r²SCAN gives B_Ga at the As core of the 90° Shockley partial dislocation in GaAs (F-43m, No. 216) (Burgers vector 1/6⟨112⟩, line along ⟨110⟩, glide plane (111), core structure: glide set, with the double-period reconstruction, one defect per 16.0 Å of line) (remark: this method missed its lab check in Si) a binding energy to the dislocation in charge state 0 (positive = attractive) of 0.41 eV. HSE06 on r²SCAN geometries predicts that interstitial H at the perfect screw dislocation in InP (F-43m) (Burgers vector 1/2⟨110⟩, line along ⟨110⟩, core structure: glide set, reconstructed with a double period, one defect per 16.7 Å of line) (remark: the same calculation in r2SCAN missed its lab check in Si) has a binding energy to the dislocation in charge state +1 (positive = attractive) of 1.03 eV and a binding energy to the dislocation in charge state -1 (positive = attractive) of 1.62 eV. r²SCAN gives interstitial Pt at the Frank partial of interstitial type in Si (Fd-3m) (Burgers vector 1/3⟨111⟩, line along ⟨110⟩, fault plane (111), core structure: 5/7 ring, with every atom fourfold, one defect per 15.4 Å of line) (remark: this method missed its lab check) a binding energy to the dislocation in charge state 0 (positive = attractive) of 1.91 eV. HSE06 on r²SCAN geometries predicts that substitutional C on the Si site at the Si-core 30° Shockley partial in the basal plane of SiC (P6<sub>3</sub>mc, No. 186) (4H polytype, Burgers vector 1/3⟨1-100⟩, line along ⟨11-20⟩, glide plane (0001), core structure: glide set, with its core atoms paired along the line, one defect per 12.3 Å of line) (remark: the same calculation in r2SCAN missed its lab check in Si) has a binding energy to the dislocation in charge state 0 (positive = attractive) of 1.60 eV. RPBE on PBEsol geometries gives Pt interstitial at the 60° 1/2⟨110⟩ dislocation in Pt (Fm-3m, No. 225) (1/2⟨110⟩(111) slip system, dislocation line along ⟨110⟩, one defect every 8.3 Å along the dislocation) (remark: the same calculation in r2SCAN missed its lab check in other metals; may not be converged with the cell's size) a binding energy to the dislocation (positive = attractive) of 4.35 eV. r²SCAN gives substitutional In on the Ge site at the 30° Shockley partial dislocation in Ge (Fd-3m, No. 227) (Burgers vector 1/6⟨112⟩, line along ⟨110⟩, glide plane (111), core structure: glide set, with its core atoms paired along the line, one defect per 16.1 Å of line) (remark: this method missed its lab check in Si) a binding energy to the dislocation (positive = attractive) at a Fermi level 0.09 eV above the VBM of 0.42 eV and a binding energy to the dislocation (positive = attractive) at a Fermi level 0.23 eV above the VBM of 0.42 eV. HSE06 on r²SCAN geometries gives N_Te at the Cd core of the 30° Shockley partial dislocation in CdTe (F-43m, No. 216) (Burgers vector 1/6⟨112⟩, line along ⟨110⟩, glide plane (111), core structure: glide set, unreconstructed, one defect per 18.5 Å of line) (remark: the same calculation in r2SCAN missed its lab check in Si; includes the potential of a charged line, which depends on the cell) a binding energy to the dislocation (positive = attractive) at a Fermi level 0.38 eV above the VBM of 0.73 eV and a binding energy to the dislocation (positive = attractive) at a Fermi level 1.46 eV above the VBM of 0.73 eV. HSE06 on r²SCAN geometries predicts that oxygen on the nitrogen sublattice at a threading edge dislocation with b = 1/3⟨11-20⟩ in GaN (P6<sub>3</sub>mc, No. 186) (Burgers vector 1/3⟨11-20⟩, line along [0001], glide plane (1-100), core structure: 8 ring, one defect per 10.4 Å of line) (remark: the same calculation in r2SCAN missed its lab check in Si; the clean core has a lower form, which was corrected for) has a binding energy to the dislocation (positive = attractive) at a Fermi level 0.65 eV above the VBM of 1.15 eV and a binding energy to the dislocation (positive = attractive) at a Fermi level 2.84 eV above the VBM of 2.83 eV.